Computed values

sphalerite (zinc monosulfide), biaxially strained by -0.8% in the (110) plane | PBEsol | ΔE vs. the undeformed cell 1.127 meV/atom | direction-averaged in-plane stress σ_ip (positive for tension) -1.181 GPa